4H-SiC, F–Ga complex (F(i)–Ga(Si)), polytype 4H, total charge Q = 0, local symmetry Cs
functional: HSE06 at r²SCAN's lattice
F–C bond length at the defect: 1.443 Å